Computed values

[one-shot HSE06 on r2SCAN+rVV10 orbitals and geometries] a free-standing (100) film of 8 cation layers cut from tetragonal (P42/nmc) ZrO2, indexed on a 3.6 × 3.6 × 5.2 Å cell, with 1 × (O replaced by NH) on each face per 37 Å² cell (remark: this method missed its lab check; it may have no barrier to the lower form; sensitive to the arrangement of H; only metastable; the k-mesh can miss a band edge): E_vac − E_VBM(bulk) averaged over both surfaces = 7.27 eV
[one-shot HSE06 on r2SCAN+rVV10 orbitals and geometries] isolated slab with 3 metal-atom layers built from bulk P21/c HfO₂ in the (110) orientation, before adsorption (remark: not checked against measurements; it may have no barrier to the lower form; only metastable; the k-mesh can miss a band edge): E_vac − E_VBM at the surface with the higher E_vac = 6.27 eV, ionization energy (IE) on the side with the lower vacuum energy = 6.16 eV, χ (face with higher E_vac) = 1.77 eV, electron affinity of the surface with the lower vacuum level = 1.66 eV, calculated band gap (counting any surface states) = 4.50 eV
[one-shot HSE06 on r2SCAN+rVV10 orbitals and geometries] a free-standing (001) film of 12 cation layers cut from polar orthorhombic (Pca21) Hf0.5Zr0.5O2, polar axis c, Hf and Zr in alternate planes, bare, faces named by its polarization as cut (remark: not checked against measurements; the film left that phase as it relaxed, and what it became depends on the search; the k-mesh can miss a band edge): IP of the P+ surface = 8.19 eV, IP (P⁻ surface) = 8.19 eV, χ (P⁺ surface) = 2.91 eV, depth of the conduction band minimum below the vacuum level of the negative polar face = 2.91 eV, calculated band gap (counting any surface states) = 5.28 eV